When thermal ALD of Mo on Mo(110) from Mo((CH3)3CN)2Cl2, then O3 (doses: 10 Pa for 2 s then 100 Pa for 10 s, with 5 s purges) is calculated with a mean-field microkinetic model on r2SCAN+rVV10//rev-vdW-DF2 (worse than guessing on published processes) (remark: this model missed its lab check; the model has no sink for the precursor's carbon, so any that stays limits growth; saturation is unsure, as dense layers rebuild the surface; no growth of Mo, with solid MoO2 favoured; that may be false, as this functional puts deposition too far uphill), the net Mo growth per cycle at 200 °C is 0.00 atoms/nm² and the net Mo growth per cycle at 400 °C is 0.00 atoms/nm².